Simulation summary

Crystal; Space group; System; Method; Remark; Result
monoclinic C₅H₅BO₄; P2₁/c; +1.2% biaxial strain in the (001) plane; rVV10; -; "reciprocal of the direction-averaged inverse hole effective mass 2.424 m_0; strain energy 0.295 meV per atom; average in-plane stress (tensile positive) 0.407 GPa"
orthorhombic CN; Pnnm; at 4 GPa; TASK; -; reciprocal of the direction-averaged inverse hole effective mass 0.535 m_0
triclinic ZnAg₂SiTe₃S; P1; -; PBEsol+D3; -; reciprocal of the direction-averaged inverse hole effective mass 0.198 m_0
beta-MgMoO₄; -; +3% uniaxial strain along [100]; DFT (PBEsol); doubtful; reciprocal of the direction-averaged inverse hole effective mass 5.859 m_0